According to r2SCAN, Al₄BaAs₂O₁₂ [I4/m, No. 87] has a bulk modulus of 179 GPa.